First-principles data

With DFT-HSE06, we obtain for the (Mg$_{\mathrm{Hf}}$–W$_{\mathrm{Hf}}$) defect complex in baddeleyite-type hafnium dioxide (charge +1, spin 1/2, about C1 symmetry, nucleus: O with 3 Hf at 2.04 to 2.18 Å, 2.75 Å from the atom with the most spin) (remark: this charge is never the stable one) an isotropic ¹⁷O hyperfine coupling a of -8.49 MHz, an axial ¹⁷O hyperfine coupling b (A∥ = a + 2b) of -6.92 MHz, a quadrupole coupling eQVzz/h of ¹⁷O of 1.25 MHz, a field-gradient asymmetry η of 0.85, a net spin on the atom (in its Voronoi cell) of 0.038 electrons and a net s spin on the atom (in its PAW sphere) of 0.001 electrons.